First-principles data

According to optB86b-vdW, monoclinic InGa₃N₄ (0 1 0) in Cm (8.2 Å film) has an electron affinity of 4.7 eV.
According to DFT-PBEsol, Sr substituting for K (14-fold site) in K3NaCr2O8 in P-3m1 (1 in 6) (remark: doubtful: it includes the strain energy of another functional's geometry) has a substitution energy of -1.4 eV.
According to DFT-r2SCAN, a sheet of Bi2Sb2SeTe5 has an ionization energy of 5.4 eV.
At the DFT-PBEsol level, the (110) surface of Ti in Fm-3m (17.2 Å film) shows a density of states within about 0.2 eV of the Fermi level of 1.635 states/eV per atom.
According to AM05, monoclinic ScInGaAl₂N₅ in Cm (remark: doubtful: it includes the strain energy of another functional's geometry) has an energy of mixing from In2GaAl2N5 and Sc2GaAl2N5 in the Imm2 structure of -3.535 meV/atom.
According to DFT (LDA), a freestanding sheet of tetragonal CuSnO₂ in P4mm (3 layers) has a cleavage energy of 0.5 J/m².
According to DFT-HSE06, a (112̄0) slab of HfSiC₂ (about 10 Å thick (on the ordered crystal's own axes)) has a calculated smallest direct gap of 1.680 eV.
According to DFT-PBE, PdNi3Si4 in P21/m has a lattice constant a of 7.804 Å, a lattice constant b of 3.401 Å and a lattice constant c of 7.845 Å.